Simulation summary

Formula, Symmetry, Method, Remark, Excess enthalpy over a mechanical mixture of P4/mmm Sc₃Ru₂Ga and P4/mmm Hf₃Ru₂Ga [meV/atom]
Ga₂Ru₄Sc₃Hf₃, "I4/mmm, No. 139", rev-vdW-DF2, doubtful: it includes the strain energy of another functional's geometry, -49.84